densified amorphous SiO2, one H2O molecule, at one cell's bottleneck, in a ring of 6 Si and 6 O atoms, centred 2.13 Å from the nearest atom of the undisturbed glass, closest contact H to O 1.92 Å
functional: transition-state theory on r²SCAN+rVV10
remark: not checked against measurements; the glass is a bond-switching model; may hold only below about 10^5 Pa; uncertain by an order of magnitude or more; a real film may be far more permeable
base-10 logarithm of the gas permeability of that cell in mol/(m·s·Pa) at 25 °C in the dilute limit: -36.8

porous organosilicate glass (SiCOH) with a CH3:Si ratio of 2:3 (Si27C18O45H54 model), one CO2 molecule
functional: transition-state theory on r²SCAN on r²SCAN+rVV10 geometries
remark: not checked against measurements; the glass is a bond-switching model; may hold only below about 10^5 Pa; uncertain by an order of magnitude or more; a real film may be far more permeable; in some cells the gas only turns or shifts at the saddle, or the top is approximate, as no saddle converged, or a lower path may be missing, or one of the path's saddles is unconfirmed, so the barrier may be too low
lg P at 25 °C (permeability P in mol/(m·s·Pa), dilute permeant, median over 5 cells): -13.7

methyl-terminated OSG (SiCOH) with Me/Si ≈ 0.33 (Si30C10O55H30 cell), one CO2 molecule, at one cell's bottleneck, centred 2.36 Å from the nearest atom of the undisturbed glass, closest contact O to H 2.35 Å
functional: transition-state theory on r²SCAN+rVV10
remark: not checked against measurements; the glass is a bond-switching model; may hold only below about 10^5 Pa; one of the path's saddles is unconfirmed, so the barrier may be too low; uncertain by an order of magnitude or more; a real film may be far more permeable
base-10 logarithm of the gas permeability of that cell in mol/(m·s·Pa) at 25 °C in the dilute limit: -23.5

hydrogenated amorphous carbon (a-C:H) with 36% H (modelled as C96H54), one CO2 molecule, at one cell's bottleneck, centred 1.74 Å from the nearest atom of the undisturbed glass, closest contact C to H 1.78 Å
functional: transition-state theory on r²SCAN+rVV10
remark: not checked against measurements; the glass is a bond-switching model; for the intact gas, which may also react with the glass; uncertain by an order of magnitude or more; a real film may be far more permeable
base-10 logarithm of the gas permeability of that cell in mol/(m·s·Pa) at 200 °C in the dilute limit: -39.4
base-10 logarithm of the gas permeability of that cell in mol/(m·s·Pa) at 400 °C in the dilute limit: -32.5

hydrogenated amorphous silicon carbon nitride (SiCN:H) with 39 at.% H (model composition Si36N22C28H54), one CO molecule, at one cell's bottleneck, centred 2.1 Å from the nearest atom of the undisturbed glass, closest contact O to H 2.32 Å
functional: transition-state theory on r²SCAN+rVV10
remark: not checked against measurements; the glass is a bond-switching model; for the intact gas, which may also react with the glass; uncertain by an order of magnitude or more; a real film may be far more permeable
base-10 logarithm of the gas permeability of that cell in mol/(m·s·Pa) at 25 °C in the dilute limit: -16.5
base-10 logarithm of the gas permeability of that cell in mol/(m·s·Pa) at 200 °C in the dilute limit: -15.9
base-10 logarithm of the gas permeability of that cell in mol/(m·s·Pa) at 400 °C in the dilute limit: -15.4

amorphous organosilicate dielectric (SiCOH) with a CH2 bridge fraction of 0.25 (model composition Si32C16O48H32), one Xe atom, at one cell's bottleneck, in a ring of 11 Si, 3 C and 8 O atoms, centred 1.23 Å from the nearest atom of the undisturbed glass, closest contact Xe to H 2.44 Å
functional: transition-state theory on r²SCAN+rVV10
remark: not checked against measurements; the glass is a bond-switching model; uncertain by an order of magnitude or more; a real film may be far more permeable
base-10 logarithm of the gas permeability of that cell in mol/(m·s·Pa) at 200 °C in the dilute limit: -40.1
base-10 logarithm of the gas permeability of that cell in mol/(m·s·Pa) at 400 °C in the dilute limit: -32.5

phosphorus-doped oxide (PSG) with 1 P per 8 Si (Si32P4O74 cell), one NO molecule
functional: transition-state theory on rev-vdW-DF2 on r²SCAN+rVV10 geometries
remark: not checked against measurements; the glass is a bond-switching model; the search can miss sites where the gas takes an electron or reacts; uncertain by an order of magnitude or more; a real film may be far more permeable
lg P at 25 °C (permeability P in mol/(m·s·Pa), dilute permeant, median over 5 cells): -28.7
lg P at 200 °C (permeability P in mol/(m·s·Pa), dilute permeant, median over 5 cells): -23.8
lg P at 400 °C (permeability P in mol/(m·s·Pa), dilute permeant, median over 5 cells): -21.3
lg P at 900 °C (permeability P in mol/(m·s·Pa), dilute permeant, median over 5 cells): -18.7

SiCO glass without hydrogen (carbon content 9 at.%, represented by Si42C10O64), one Ne atom
functional: transition-state theory on r²SCAN on r²SCAN+rVV10 geometries
remark: not checked against measurements; the glass is a bond-switching model; uncertain by an order of magnitude or more; a real film may be far more permeable; in some cells the top is approximate, as no saddle converged
lg P at 25 °C (permeability P in mol/(m·s·Pa), dilute permeant, median over 5 cells): -18.2
lg P at 200 °C (permeability P in mol/(m·s·Pa), dilute permeant, median over 5 cells): -16.5
lg P at 400 °C (permeability P in mol/(m·s·Pa), dilute permeant, median over 5 cells): -15.6
lg P at 900 °C (permeability P in mol/(m·s·Pa), dilute permeant, median over 5 cells): -14.7

amorphous SiO2 with one OH group to six Si (modelled as Si36O75H6), one H2O molecule, at one cell's bottleneck, in a ring of 7 Si and 7 O atoms, centred 2.25 Å from the nearest atom of the undisturbed glass, closest contact H to O 1.62 Å
functional: transition-state theory on r²SCAN+rVV10
remark: not checked against measurements; the glass is a bond-switching model; a lower path may be missing; uncertain by an order of magnitude or more; a real film may be far more permeable
base-10 logarithm of the gas permeability of that cell in mol/(m·s·Pa) at 200 °C in the dilute limit: -20.6
base-10 logarithm of the gas permeability of that cell in mol/(m·s·Pa) at 400 °C in the dilute limit: -19.2

amorphous Si28B24N54C8H10 cell representing SiBCN with 8 at.% H, one HF molecule, at one cell's bottleneck, centred 2.46 Å from the nearest atom of the undisturbed glass, closest contact H to C 1.97 Å
functional: transition-state theory on r²SCAN+rVV10
remark: not checked against measurements; the glass is a bond-switching model; may hold only below about 10^-2 Pa; for the intact gas, which may also react with the glass; the gas reacts beyond the saddle; uncertain by an order of magnitude or more; a real film may be far more permeable
base-10 logarithm of the gas permeability of that cell in mol/(m·s·Pa) at 25 °C in the dilute limit: -13.2

non-crystalline ZrO2, one Ar atom, at one cell's bottleneck, in a ring of 5 Zr and 5 O atoms, centred 0.95 Å from the nearest atom of the undisturbed glass, closest contact Ar to O 2.41 Å
functional: transition-state theory on r²SCAN+rVV10
remark: not checked against measurements; a learned potential made the glass; bonds of the glass change; a lower path may be missing; uncertain by an order of magnitude or more; a real film may be far more permeable
base-10 logarithm of the gas permeability of that cell in mol/(m·s·Pa) at 25 °C in the dilute limit: -101.1
base-10 logarithm of the gas permeability of that cell in mol/(m·s·Pa) at 200 °C in the dilute limit: -68.9
base-10 logarithm of the gas permeability of that cell in mol/(m·s·Pa) at 400 °C in the dilute limit: -52.6

amorphous Si40C44H60 (SiC:H, [H] = 42 at.%), one Xe atom, at one cell's bottleneck, in a ring of 14 Si and 11 C atoms, centred 1.14 Å from the nearest atom of the undisturbed glass, closest contact Xe to H 2.35 Å
functional: transition-state theory on r²SCAN+rVV10
remark: not checked against measurements; the glass is a bond-switching model; uncertain by an order of magnitude or more; a real film may be far more permeable
base-10 logarithm of the gas permeability of that cell in mol/(m·s·Pa) at 25 °C in the dilute limit: -89.8
base-10 logarithm of the gas permeability of that cell in mol/(m·s·Pa) at 200 °C in the dilute limit: -62.0
base-10 logarithm of the gas permeability of that cell in mol/(m·s·Pa) at 400 °C in the dilute limit: -47.9

amorphous Si4O5N2, one Ar atom, at one cell's bottleneck, in a ring of 6 Si, 1 N and 5 O atoms, centred 1.97 Å from the nearest atom of the undisturbed glass, closest contact Ar to O 2.54 Å
functional: transition-state theory on r²SCAN+rVV10
remark: not checked against measurements; a learned potential made the glass; uncertain by an order of magnitude or more; a real film may be far more permeable
base-10 logarithm of the gas permeability of that cell in mol/(m·s·Pa) at 25 °C in the dilute limit: -50.7
base-10 logarithm of the gas permeability of that cell in mol/(m·s·Pa) at 200 °C in the dilute limit: -37.1
base-10 logarithm of the gas permeability of that cell in mol/(m·s·Pa) at 400 °C in the dilute limit: -30.2
base-10 logarithm of the gas permeability of that cell in mol/(m·s·Pa) at 900 °C in the dilute limit: -23.2

hydrogenated amorphous silicon nitride (SiN:H) with 20% H (modelled as Si44N62H26), one NH3 molecule
functional: transition-state theory on PBE0-D3(BJ) on r²SCAN+rVV10 geometries
remark: not checked against measurements; the glass is a bond-switching model; may hold only below about 10^0 Pa; for the intact gas, which may also react with the glass; uncertain by an order of magnitude or more; a real film may be far more permeable; in some cells a lower path may be missing
lg P at 25 °C (permeability P in mol/(m·s·Pa), dilute permeant, median over 5 cells): -44.6

BPSG (Si28B6P4O75 model, Si:B:P = 14:3:2), one NO molecule
functional: transition-state theory on r²SCAN+rVV10
remark: not checked against measurements; the glass is a bond-switching model; the search can miss sites where the gas takes an electron or reacts; uncertain by an order of magnitude or more; a real film may be far more permeable
lg P at 25 °C (permeability P in mol/(m·s·Pa), dilute permeant, median over 5 cells): -24.0
lg P at 200 °C (permeability P in mol/(m·s·Pa), dilute permeant, median over 5 cells): -20.7
lg P at 400 °C (permeability P in mol/(m·s·Pa), dilute permeant, median over 5 cells): -19.0
lg P at 900 °C (permeability P in mol/(m·s·Pa), dilute permeant, median over 5 cells): -17.1

a-Si:H with C_H = 10 at.% (simulation cell: H12Si108), one Ar atom
functional: transition-state theory on r²SCAN+rVV10
remark: not checked against measurements; a learned potential made the glass; uncertain by an order of magnitude or more; a real film may be far more permeable
lg P at 25 °C (permeability P in mol/(m·s·Pa), dilute permeant, median over 5 cells): -85.7
lg P at 200 °C (permeability P in mol/(m·s·Pa), dilute permeant, median over 5 cells): -59.3
lg P at 400 °C (permeability P in mol/(m·s·Pa), dilute permeant, median over 5 cells): -45.9

threefold-coordinated (sp²) amorphous BN, one NH3 molecule, at one cell's bottleneck, in a ring of 8 B and 8 N atoms, centred 1.71 Å from the nearest atom of the undisturbed glass, closest contact H to B 1.95 Å
functional: transition-state theory on r²SCAN+rVV10
remark: not checked against measurements; the glass is a bond-switching model; for the intact gas, which may also react with the glass; a lower path may be missing; uncertain by an order of magnitude or more; a real film may be far more permeable
base-10 logarithm of the gas permeability of that cell in mol/(m·s·Pa) at 200 °C in the dilute limit: -42.8
base-10 logarithm of the gas permeability of that cell in mol/(m·s·Pa) at 400 °C in the dilute limit: -34.8

OSG (SiCOH) with one methyl group per Si atom (modeled as Si22C22O33H66), one Xe atom
functional: transition-state theory on r²SCAN+rVV10
remark: not checked against measurements; the glass is a bond-switching model; uncertain by an order of magnitude or more; a real film may be far more permeable; in some cells what the saddle joins is unconfirmed, or the barrier is only a lower bound for its path, or one of the path's saddles is unconfirmed, so the barrier may be too low, or a lower path may be missing, or the top is approximate, as no saddle converged
lg P at 25 °C (permeability P in mol/(m·s·Pa), dilute permeant, median over 5 cells): -21.7
lg P at 200 °C (permeability P in mol/(m·s·Pa), dilute permeant, median over 5 cells): -18.9
lg P at 400 °C (permeability P in mol/(m·s·Pa), dilute permeant, median over 5 cells): -17.4